{"formula": "ScCoPt2", "sg": "P4/mmm, tetragonal", "xc": "r2SCAN meta-GGA", "volume per atom [A^3/atom]": 15.1}